Computed values

When a (001) film of ZrTa8Nb2 (about 7 Å thick (on the ordered crystal's own axes)) is calculated with r2SCAN meta-GGA, the calculated band gap is 0.0 eV.
When a sheet of HfPtSe2Te2 [Cm] (3 layers) is calculated with r2SCAN+D3(BJ), the energy of cleavage is 0.4 J/m².
When Ir substituting for V in tetragonal LaVO4 [I41/amd] (1 in 6) is calculated with r2SCAN meta-GGA, the lattice parameter a is 7.475 Å, the c-axis length is 6.609 Å, the mean distance between the dopant and its 4 nearest neighbours is 1.855 Å and the volume change per atom is 1.272 %.
We ran r2SCAN meta-GGA on a neutral Mg-site vacancy (V_Mg) in Cu5Mg [P6/mmm] (simulation box of 36 atoms) and found that its average outward relaxation of the first-neighbor shell around the defect is -0.095 Å and its maximum host-atom displacement Δr_max is 0.095 Å.